First-principles data

crystal & space group & method & remark & result \\
\hline
GaSbCl$_6$ & P2$_1$/c & r2SCAN+rVV10 & - & Ga–Cl nearest-neighbor distance 2.15 Å; Sb–Cl nearest-neighbor distance 2.33 Å \\
Sc-Zr-Au compound Sc$_4$ZrAu$_5$ & Pmmm & DFT (r2SCAN) & - & total magnetic moment per atom 0.1 Bohr magnetons per atom \\
Ni$_2$Sb$_3$Te & Pm & DFT (r2SCAN) & - & N(E$_F$) 0.42 per eV per atom \\
Ca8RhIn2 & C2/m & DFT (r2SCAN) & - & second-order elastic constant C$_{11}$ 41.1 GPa; second-order elastic constant C$_{12}$ 18.0 GPa; second-order elastic constant C$_{13}$ 22.2 GPa; second-order elastic constant C$_{22}$ 55.7 GPa; second-order elastic constant C$_{23}$ 20.7 GPa; second-order elastic constant C$_{33}$ 45.3 GPa \\
zirconium iron boride (ZrFe$_4$B$_4$) & P4$_2$/nmc & DFT (r2SCAN) & - & partial DOS of Zr 4d states at E$_F$ per eV and Zr atom 0.15; partial DOS of Fe 3d states at E$_F$ per eV and Fe atom 0.56; partial DOS of B 2p states at E$_F$ per eV and B atom 0.064 \\
WC-type CrC & - & DFT (r2SCAN) & - & shear modulus 256 GPa; E 622 GPa; Poisson's coefficient ν 0.21; mass density 6.49 g/cm³; bulk modulus B 358 GPa; elastic anisotropy (universal index) 0.16 \\
scandium palladium phosphide (ScPd$_5$P) & P4/mmm & DFT (r2SCAN) & - & Pd–P nearest-neighbor distance 2.43 Å; Sc–Pd nearest-neighbor distance 2.79 Å \\
Sr-La-In compound SrLa$_2$In$_9$ & P4/mmm & DFT (r2SCAN) & - & unscreened intraband plasma energy 5.43 eV; minimum Drude plasma frequency over polarization directions 5.35 eV; position of the lowest plasmon resonance 11.63 eV; plasmonic FOM (−Re ε/Im ε) at 633 nm 1.1; solar absorptance of an opaque sample 25 %; visible transmittance T$_{vis}$ at a film thickness of 10 nm 23 % \\
MgRb$_2$GeBr$_6$ & Fm$\bar{3}$m & r2SCAN+rVV10 & - & mean Bader charge on rubidium atoms 0.88 e; mean Bader charge on magnesium atoms 1.71 e; mean Bader charge on germanium atoms 1.06 e; mean Bader charge on bromine atoms -0.76 e \\
Sr-Zn-Ga compound Sr$_4$ZnGa$_3$ & Imm2 & DFT (r2SCAN) & - & spectral width of the indefinite-permittivity range 0.00 eV; mean imaginary part of the interband dielectric function from 800 to 2500 nm 22 \\
Ag-Au-In compound Ag$_3$AuIn$_2$ & Cmmm & DFT (r2SCAN) & - & reflectance at 450 nm 77 %; reflectance at 550 nm 81 %; reflectance at 633 nm 83 %; reflectance at 650 nm 83 % \\
Hf-Ta-Cr compound HfTa$_3$Cr$_8$ & P3m1 & DFT (r2SCAN) & - & V$_{zz}$(Hf) 2.51 ×10²¹ V/m²; electric field gradient asymmetry η at the hafnium nucleus 0.00; magnitude of C$_Q$(Hf) 205 MHz; highest pure quadrupole resonance frequency of hafnium 43.9 MHz \\
La2RuAg & P4/mmm & DFT (r2SCAN) & - & average volume per atom 25 Å³ per atom \\
Zr-Co-Ga compound ZrCo$_4$Ga & F$\bar{4}$3m & DFT (r2SCAN) & - & 4d orbital population per Zr atom (occupied states) 3.3; normalized first moment of the occupied Zr 4d projected density of states about E$_F$ -2.84 eV; 3d orbital population per Co atom (occupied states) 7.7; normalized first moment of the occupied Co 3d projected density of states about E$_F$ -2.80 eV; 4s orbital population per Ga atom (occupied states) 1.2; normalized first moment of the occupied Ga 4s projected density of states about E$_F$ -7.42 eV \\
NiAs-type PtSb & P63/mmc & DFT (r2SCAN) & - & unscreened intraband plasma energy 6.52 eV; plasmonic FOM (−Re ε/Im ε) at 633 nm 0.79; solar absorptance of an opaque sample 29 %; visible transmittance T$_{vis}$ at a film thickness of 10 nm 25 %; mean imaginary part of the interband dielectric function from 800 to 2500 nm 42 \\
magnesium tungsten fluoride (MgWF$_6$) & R$\bar{3}$ & r2SCAN+U & - & mean Bader basin volume V$_{Bader}$ of Mg 4.5 Å^3; mean Bader basin volume V$_{Bader}$ of W 11.2 Å^3; mean Bader basin volume V$_{Bader}$ of F 15.1 Å^3 \\
Ag4Zn2Al3 & C2/m & DFT (r2SCAN) & - & ω$_p$ 6.25 eV; rms band velocity at the Fermi level 9.85 ×10⁵ m/s; ρ·λ 13.2 ×10⁻¹⁶ Ω m²; smallest principal plasma frequency 6.08 eV; ω$_p$,max 6.36 eV; electrical resistivity times electron mean free path (ρ·λ) for transport along the best axis 12.3 ×10⁻¹⁶ Ω m² \\
C5H9NO & P21/c & r2SCAN+rVV10 & - & energy above the convex hull 107 meV atom⁻¹; cohesive energy of the solid 4.47 eV per atom; mass density 1.36 g/cm³ \\
VSI & P2$_1$/m & r2SCAN+rVV10 & - & total magnetic moment per atom 0.7 Bohr magnetons per atom \\
Sr-Ca-Au compound Sr$_2$CaAu$_2$ & P4/mbm & DFT (r2SCAN) & metallic, and in good metals electrons carry most of the heat & bulk/shear modulus ratio 2.42; longitudinal acoustic velocity 2.99 km/s; transverse sound velocity 1.54 km/s; Debye-averaged speed of sound 1.73 km/s; Θ$_D$ 164 K; κ$_{ph}$,min 0.35 W/m-K \\
scandium iridium aluminum germanide (Sc$_3$IrAl$_3$Ge$_2$) & P$\bar{6}$2m & DFT (r2SCAN) & - & ω$_p$ 2.77 eV; rms band velocity at the Fermi level 4.33 ×10⁵ m/s; ρ·λ 28.9 ×10⁻¹⁶ Ω m²; smallest principal plasma frequency 2.64 eV; ω$_p$,max 3.03 eV; electrical resistivity times electron mean free path (ρ·λ) for transport along the best axis 21.0 ×10⁻¹⁶ Ω m² \\
HoCuAl & P-62m & DFT (r2SCAN) & - & reflectance at 450 nm 54 %; reflectance at 550 nm 54 %; reflectance at 633 nm 53 %; reflectance at 650 nm 54 % \\
Li$_6$I$_5$Br & C2/m & DFT (r2SCAN) & - & bandgap (r2SCAN, SOC not included) 4.93 eV \\
palladium silver germanide (Pd$_5$AgGe$_2$) & Immm & DFT (r2SCAN) & - & mean imaginary part of the interband dielectric function from 800 to 2500 nm 40 \\